InGaZnO₄ quenched into the amorphous state at 3 K ps⁻¹, O atom (bonded to 1 In, 2 Ga and 1 Zn; 2.80 Å from the defect) at an O vacancy holding two H (charge +2; as one H on metal and a hydroxyl; the missing O was bonded to 1 In, 1 Ga and 2 Zn; nearest metals Ga at 1.9 Å, Zn at 2.1 Å, Zn at 2.5 Å, In at 2.6 Å and Ga at 3.5 Å); r²SCAN (remark: such values missed their lab check; a learned potential made the glass; includes a lasting rearrangement of the glass); electric quadrupole coupling constant C_Q of the O-17 nucleus: -3.74 MHz; electric-field-gradient (EFG) asymmetry η: 0.66